Calculated properties

Compound & Symmetry & Case & Method & Remark & Surface energy [J/m2] & experiment \\
\hline
Na$_2$CrN$_2$ & Ibam & (100) facet & GGA-PBEsol & - & 0.56 & - \\
NbV4CrAu2 & P-4m2 & (111) surface & r²SCAN & - & 2.34 & - \\
Zr$_3$Rh$_2$In$_3$ & P$\bar{6}$2m & (11$\bar{2}$0) facet & r²SCAN & - & 1.59 & - \\
Ru$_5$PdGa$_6$ & Immm & (001) facet & r²SCAN & - & 1.81 & - \\
VPd6Ga & P4/mmm & (111) surface & r²SCAN & - & 1.74 & - \\
rocksalt lead monoselenide & Fm$\bar{3}$m & (100) facet & r²SCAN+rVV10 & - & 0.38 & - \\
BaMn2Te2S & Pmmn & (111) surface & r²SCAN+rVV10 & - & 0.49 & - \\
MnNiAs & F-43m & (100) surface & r²SCAN & - & 1.42 & - \\
BaSrYNbO$_6$ & F$\bar{4}$3m & (100) facet & r²SCAN & - & 1.07 & - \\
Fe$_5$BeB$_2$ & I4/mcm & (111) facet & r²SCAN & - & 2.97 & - \\
Cs$_2$LaF$_5$ & Pnma & (210) facet & r²SCAN & - & 0.31 & - \\
InSn$_3$Sb & R$\bar{3}$m & (01$\bar{1}$2) facet & r²SCAN+rVV10 & perhaps lowered by a distortion & 0.69 & - \\
ZnIn2As2Te & Imm2 & (010) surface & r²SCAN & - & 0.41 & - \\
Mn$_2$Co$_3$Si & Cmmm & (100) facet & r²SCAN & - & 2.29 & - \\
Sr$_2$CdAs$_2$ & Cmc2$_1$ & (001) facet & r²SCAN+rVV10 & may be polar & 0.88 & - \\
hcp elemental iron & P6$_3$/mmc & (21$\bar{3}$0) facet & r²SCAN & perhaps lowered by a distortion & 1.83 & Fe (δ, Im-3m): mean surface energy = 1.91 J/m² (at melting point, in argon, zero creep) \\
chalcopyrite ZnGeSb$_2$ & I$\bar{4}$2d & (102) facet & r²SCAN+rVV10 & - & 0.73 & - \\
Sr$_{10}$Ni$_5$O$_{19}$ & Immm & (001) facet & r²SCAN & - & 0.63 & - \\
VCo3Pd2 & C2/m & (312) surface & r²SCAN & - & 1.87 & - \\
Fe$_6$Al$_2$C & Fm$\bar{3}$m & (211) facet & GGA-PBEsol & perhaps lowered by a distortion & 2.59 & - \\
monoclinic BiAl3Te3(110) surface & Cm & - & r²SCAN+rVV10 & - & 0.47 & - \\
CoRhS$_3$ & R$\bar{3}$ & (01$\bar{1}$2) facet, spin-unpolarized & r²SCAN & - & 0.81 & - \\
Ti$_2$TaO$_6$ & C2/m & (11$\bar{1}$) facet & r²SCAN+U & - & 1.08 & - \\
ReTc$_3$ & Pm$\bar{3}$n & (210) facet & GGA-PBEsol & - & 3.22 & - \\
Pd9Pb & P4/mmm & (001) surface & r²SCAN & - & 1.30 & - \\
CaCO$_3$ (calcium carbonate) & P6$_3$/mmc & (11$\bar{2}$3) facet & r²SCAN & perhaps lowered by a distortion & 0.52 & CaCO3 (R-3c): surface energy = 0.23 J/m² (single crystal, 298 K) \\
NbV$_5$In$_2$ & P$\bar{4}$m2 & (102) facet & r²SCAN & - & 1.96 & - \\
Ra$_2$Sb$_2$Te$_3$ & R$\bar{3}$m & (01$\bar{1}$8) facet & r²SCAN+rVV10 & - & 0.42 & - \\
Hf$_4$MnCo$_3$ & Im$\bar{3}$m & (211) facet & r²SCAN+rVV10 & - & 2.66 & - \\
K$_3$BAs$_2$ & P4$_2$/mnm & (112) facet & r²SCAN & - & 0.23 & - \\
GeSb$_2$Po$_2$Se$_2$ & R$\bar{3}$m & (0001) facet & r²SCAN+D4 & - & 0.16 & - \\
Cs$_3$AgI$_2$ & Cmcm & (131) facet & r²SCAN & - & 0.12 & - \\